Computed values

3R-NbS2 [No. 160], [11-20]–[1-100] shear strain: +1.5%
functional: PBEsol+DMFT
largest lasting moment of a d shell in the paramagnet: 0.255 μB
largest instantaneous moment of a d shell: 1.689 μB
mass enhancement of the quasiparticles: 1.184

W2Mo2Si7Ge [I4mm]
functional: PBEsol+DMFT
largest lasting moment of a d shell in the paramagnet: 0.000 μB
largest instantaneous moment of a d shell: 1.670 μB
mass enhancement of the quasiparticles: 1.030

TaNbC [No. 69]
functional: PBEsol+DMFT
largest lasting moment of a d shell in the paramagnet: 0.000 μB
largest instantaneous moment of a d shell: 1.678 μB
mass enhancement of the quasiparticles: 1.040

TiPt2S3Se3 [No. 8], under biaxial strain of -0.75% in the (001) plane
functional: PBEsol+DMFT
largest lasting moment of a d shell in the paramagnet: 0.000 μB
largest instantaneous moment of a d shell: 1.476 μB

MnFeZnAl3 [No. 139]
functional: PBEsol+DMFT
largest lasting moment of a d shell in the paramagnet: 1.329 μB
largest instantaneous moment of a d shell: 2.199 μB
mass enhancement of the quasiparticles: 2.135

MnNi2CuN [No. 123]
functional: PBEsol+DMFT
remark: not the ground state
largest lasting moment of a d shell in the paramagnet: 3.448 μB
largest instantaneous moment of a d shell: 3.621 μB

V3PtN [No. 221]
functional: PBEsol+DMFT
largest lasting moment of a d shell in the paramagnet: 0.345 μB
largest instantaneous moment of a d shell: 1.877 μB
mass enhancement of the quasiparticles: 1.478

Fe7CoN2 [No. 139]
functional: PBEsol+DMFT
largest lasting moment of a d shell in the paramagnet: 2.752 μB
largest instantaneous moment of a d shell: 2.906 μB

LaNiSb2 [No. 129], under biaxial strain of +1% in the (110) plane, other dimensions fixed
functional: PBEsol+DMFT
largest lasting moment of a d shell in the paramagnet: 0.080 μB
largest instantaneous moment of a d shell: 0.958 μB
mass enhancement of the quasiparticles: 1.206

WC-type NbN [P-6m2], +1.2% shear strain between [11-20] and [0001]
functional: PBEsol+DMFT
largest lasting moment of a d shell in the paramagnet: 0.000 μB
largest instantaneous moment of a d shell: 1.568 μB

NbTiGeSi3 [No. 5]
functional: PBEsol+DMFT
largest lasting moment of a d shell in the paramagnet: 0.037 μB
largest instantaneous moment of a d shell: 1.715 μB
mass enhancement of the quasiparticles: 1.078

MAX-phase Nb2GaC, under biaxial strain of +1.2% in the (11-20) plane
functional: PBEsol+DMFT
largest lasting moment of a d shell in the paramagnet: 0.085 μB
largest instantaneous moment of a d shell: 1.694 μB
mass enhancement of the quasiparticles: 1.083

Mn2CoGe [No. 216], [110]–[001] shear strain: +1.5%
functional: PBEsol+DMFT
largest lasting moment of a d shell in the paramagnet: 3.320 μB
largest instantaneous moment of a d shell: 3.524 μB

Ti3Si4 [No. 139], at the lattice parameters of W3Si4
functional: PBEsol+DMFT
largest lasting moment of a d shell in the paramagnet: 0.203 μB
largest instantaneous moment of a d shell: 1.652 μB
mass enhancement of the quasiparticles: 1.158

rutile NbO2
functional: PBEsol+DMFT
largest lasting moment of a d shell in the paramagnet: 0.142 μB
largest instantaneous moment of a d shell: 1.439 μB
mass enhancement of the quasiparticles: 1.167

PtNi5 [No. 123], at the lattice parameters of CoNi5
functional: PBEsol+DMFT
largest lasting moment of a d shell in the paramagnet: 0.307 μB
largest instantaneous moment of a d shell: 1.045 μB
mass enhancement of the quasiparticles: 2.010

TiWS2Te2 [P-6m2]
functional: PBEsol+DMFT
largest lasting moment of a d shell in the paramagnet: 0.161 μB
largest instantaneous moment of a d shell: 1.451 μB
mass enhancement of the quasiparticles: 1.103

Ba2LaRuO6 [No. 148], under biaxial strain of +1.5% in the (0001) plane
functional: PBEsol+DMFT
remark: not the ground state
largest lasting moment of a d shell in the paramagnet: 2.394 μB
largest instantaneous moment of a d shell: 2.705 μB

FeCo4Ni [No. 156]
functional: PBEsol+DMFT
largest lasting moment of a d shell in the paramagnet: 1.650 μB
largest instantaneous moment of a d shell: 2.337 μB
mass enhancement of the quasiparticles: 2.375

CaMn2P2 [I4/mmm]
functional: PBEsol+DMFT
largest lasting moment of a d shell in the paramagnet: 0.982 μB
largest instantaneous moment of a d shell: 2.105 μB
mass enhancement of the quasiparticles: 2.316

Fe2Pt3Ni [No. 12]
functional: PBEsol+DMFT
largest lasting moment of a d shell in the paramagnet: 2.677 μB
largest instantaneous moment of a d shell: 2.879 μB

V4N2PAs [P-6m2]
functional: PBEsol+DMFT
largest lasting moment of a d shell in the paramagnet: 0.257 μB
largest instantaneous moment of a d shell: 1.830 μB
mass enhancement of the quasiparticles: 1.333

Ti3Ir2Pt [P4/mmm]
functional: PBEsol+DMFT
largest lasting moment of a d shell in the paramagnet: 0.216 μB
largest instantaneous moment of a d shell: 1.599 μB
mass enhancement of the quasiparticles: 1.180

HfMoGa [No. 74]
functional: PBEsol+DMFT
largest lasting moment of a d shell in the paramagnet: 0.100 μB
largest instantaneous moment of a d shell: 1.748 μB
mass enhancement of the quasiparticles: 1.046

TaWMo4 [Cmmm], -3% biaxial strain in the (010) plane
functional: PBEsol+DMFT
largest lasting moment of a d shell in the paramagnet: 0.021 μB
largest instantaneous moment of a d shell: 1.728 μB
mass enhancement of the quasiparticles: 1.060

corundum-type V2O3 [R-3c]
functional: PBEsol+DMFT
largest lasting moment of a d shell in the paramagnet: 1.629 μB
largest instantaneous moment of a d shell: 2.062 μB
mass enhancement of the quasiparticles: 4.904

NiAl2 [No. 11]
functional: PBEsol+DMFT
largest lasting moment of a d shell in the paramagnet: 0.045 μB
largest instantaneous moment of a d shell: 0.963 μB
mass enhancement of the quasiparticles: 1.129

KTiF2Br2 [No. 123]
functional: PBEsol+DMFT
largest lasting moment of a d shell in the paramagnet: 0.983 μB
largest instantaneous moment of a d shell: 1.269 μB

CaNiRuGe2 [I-4m2]
functional: PBEsol+DMFT
largest lasting moment of a d shell in the paramagnet: 0.046 μB
largest instantaneous moment of a d shell: 1.437 μB
mass enhancement of the quasiparticles: 1.131

Cr5FeIr2N2 [No. 139]
functional: PBEsol+DMFT
largest lasting moment of a d shell in the paramagnet: 1.048 μB
largest instantaneous moment of a d shell: 2.330 μB
mass enhancement of the quasiparticles: 2.080

Al2ScPd2 [C2/m], on the lattice of Mg2ScPd2
functional: PBEsol+DMFT
largest lasting moment of a d shell in the paramagnet: 0.000 μB
largest instantaneous moment of a d shell: 0.718 μB
mass enhancement of the quasiparticles: 1.008

CrTiSi3C5 [No. 156]
functional: PBEsol+DMFT
largest lasting moment of a d shell in the paramagnet: 1.802 μB
largest instantaneous moment of a d shell: 2.424 μB